DFT results

| compound | space group | method | V/N [Å³/atom] |
|---|---|---|---|
| ZrAgPdSn | F-43m | GGA-PBEsol | 18.2 |